{"formula": "La3Pt7Ag2", "sg": "C2/m", "case": "neutral Pt-on-Ag antisite, 36-atom cell", "xc": "r2SCAN", "average outward movement of the atoms coordinating the defect site [angstrom]": -0.048, "maximum atomic displacement in the host lattice [angstrom]": 0.273}
{"formula": "Fe4InAl3", "sg": "Pmmm", "xc": "PET-OMat-S (machine-learned potential)", "mean atomic volume [A^3/atom]": 12.8}
{"formula": "L10 FeNi", "sg": "P4/mmm", "case": "(110)-oriented surface, thickness t = 10.5 Å", "xc": "PBEsol", "E_surf [J m⁻²]": 2.78}
{"formula": "Mg4Se3Te", "sg": "Pm-3m", "xc": "HSE06", "computed bandgap [eV]": 2.00}
{"formula": "CsN4Nb2Rb", "sg": "F-43m", "xc": "PET-OMAD-S (machine-learned potential)", "E_f [eV atom⁻¹]": -0.87}
{"formula": "La3PdZn", "sg": "C2/m", "xc": "PBEsol", "mean atomic volume [A^3/atom]": 26.0}
{"formula": "LaScSe4Tl2", "sg": "P2/m", "case": "neutral La_{Tl} (site 1 of 2), 32-atom cell, μi = μi(pure element)", "xc": "r2SCAN", "defect formation enthalpy ΔHf [eV]": -1.11}
{"formula": "AgIn2Ni", "sg": "Imm2", "case": "(010)-oriented surface, thickness t = 4.3 Å", "xc": "r2SCAN", "remark": "doubtful: the cells may differ in a second way, such as a distortion that only some of them made, so their differences needn't come from the stated change", "E_surf [J m⁻²]": 0.87}
{"formula": "O6Sc2Zn3", "sg": "R3m", "case": "Cd_{Zn} (site 1 of 3), on 1 of 9 sublattice sites", "xc": "HISS", "computed largest gap near EF [eV]": 4.532, "computed energy gap between occupied and unoccupied states [eV]": 4.532}
{"formula": "F8Fe2Mn", "sg": "I-42m", "case": "(101)-oriented surface, thickness t = 4.3 Å", "xc": "r2SCAN", "remark": "not the ground state", "largest atomic spin magnetic moment [Bohr magnetons]": 4.360}
{"formula": "Co2Fe3", "sg": "P4/mmm", "case": "(101)-oriented surface, thickness t = 11.0 Å", "xc": "r2SCAN", "DOS within ~0.2 eV of EF [states/eV per atom]": 0.475, "spin polarization near the Fermi level [%]": -47.43, "largest atomic spin magnetic moment [Bohr magnetons]": 3.252}
{"formula": "Cd3Mg2S5", "sg": "R-3m", "xc": "HISS", "computed bandgap [eV]": 2.54}
{"formula": "Mo3S5Se3Ti", "sg": "Cm", "case": "neutral S_{Mo} (site 2 of 3), 24-atom host supercell", "xc": "r2SCAN+D3(BJ)-ATM", "DOS within ~0.4 eV of EF [states/eV per atom]": 0.359}
{"formula": "AlGa3S6", "sg": "Cm", "xc": "SevenNet-0 (machine-learned potential)", "aggregate shear-wave velocity VS [km s⁻¹]": 2.285, "Debye temperature (elastic) [K]": 257.5}
{"formula": "FeAsO4", "sg": "Pmn21", "xc": "MACE-MPA-0 (machine-learned potential)", "remark": "not the ground state; without LO-TO splitting", "top zone-centre optical mode [1/cm]": 831}
{"formula": "Cd2HgS3", "sg": "Cmc2_1", "xc": "PBEsol", "computed bandgap [eV]": 0.54}